{"compound": "MnInF3", "space_group": "Ama2, orthorhombic", "method": "r2SCAN+U", "mean spins with what they induce (Mn) [μB]": 5}
{"compound": "Cs4U3Mo3O20", "space_group": "P1, triclinic", "method": "r2SCAN", "bulk over shear modulus": 2.02, "longitudinal sound speed [km/s]": 3.07, "transverse sound speed [km/s]": 1.67, "mean sound speed [km/s]": 1.87, "Debye temperature [K]": 208, "minimum lattice thermal conductivity [W/(m K)]": 0.50}
{"compound": "KMgP", "space_group": "P4/nmm, tetragonal", "method": "r2SCAN", "bulk modulus [GPa]": 33}
{"compound": "Ca4AgAuN", "space_group": "Cmcm", "method": "r2SCAN", "electrons per atom (filled shells, Ag 4d)": 9.9, "band centre from the Fermi level (filled shells, Ag 4d) [eV]": -4.94, "electrons per atom (filled shells, Au 5d)": 9.9, "band centre from the Fermi level (filled shells, Au 5d) [eV]": -4.49, "electrons per atom (filled shells, N 2p)": 4.9, "band centre from the Fermi level (filled shells, N 2p) [eV]": -2.11}